DFT results

tetragonal AuCu$_2$VSe$_4$ [#111] was studied in PET-OMAD-S (machine-learned potential) (remark: without LO-TO splitting), where its top zone-centre optical mode equals 324 cm⁻¹.

hexagonal CsBC [#187] was studied in PBEsol (remark: doubtful), where its C12 equals 95.26 GPa and its Poisson's ratio (Voigt–Reuss–Hill average) equals 0.199.

Within WC, NiAs-type TiAs (+4.5% shear deformation between [11$\bar{2}$0] and [1$\bar{1}$00]) is found to have an electronic density of states near the Fermi level (within about 0.2 eV) of 0.805 states/eV per atom and a mean Fermi velocity ⟨v$_F$⟩ of 2.912 10⁵ m/s.

cubic Ba$_2$GaSbO$_6$ [#225] was studied in r2SCAN (remark: doubtful), where its orientationally averaged effective hole mass (harmonic average) equals 1.036 m₀.